PBEsol+U run on titanium orthosilicate [P2], -3% isotropic strain within the (100) plane (remark: doubtful) finished: hole mass (harmonic mean over directions) = 3.123 m_e